Compound	Symmetry	Method	Mean distance from the Mo site to its 3 nearest neighbours [Å]
VTa₂MoC₂	Pm	DFT-r2SCAN	2.145